{"compound": "heavily niobium-doped β-Ga2O3 (C2/m) with dopants occupying 8.33% of the gallium sites (3.2×10²¹ atoms/cm³)", "system": "charge-neutral periodic doping, site bonded to 6 oxygen atoms, cell fixed to the undoped r2SCAN lattice, dopant site symmetry m, no spin-orbit interaction", "method": "HSE06 on r2SCAN geometries", "remark": "not checked against measurements", "mean energy of the majority-spin Nb d level in the conduction band (above the valence band edge) [eV]": 6.38, "bottom of the majority-spin Nb d level in the conduction band (above the valence band edge) [eV]": 6.33, "top of the majority-spin Nb d level in the conduction band (above the valence band edge) [eV]": 6.46, "filling of the majority-spin Nb d level in the conduction band [%]": 0.0, "share on Nb of the majority-spin Nb d level in the conduction band [%]": 76}